r²SCAN gives Y4MgRh2Cu (P4/mmm) an ε2 at 0.5 eV excluding the intraband (Drude) term of 75, an ε2 at 0.75 eV excluding the intraband (Drude) term of 34, an ε2 at 1 eV excluding the intraband (Drude) term of 21, an ε2 at 1.25 eV excluding the intraband (Drude) term of 11, an ε2 at 1.5 eV excluding the intraband (Drude) term of 10 and an ε2 at 2 eV excluding the intraband (Drude) term of 7.9.
r²SCAN predicts that Cu2Mg2Sc3 (Cmmm) has an ε2 at 3 eV excluding the intraband (Drude) term of 7.4 and an ε2 at 5 eV excluding the intraband (Drude) term of 8.0.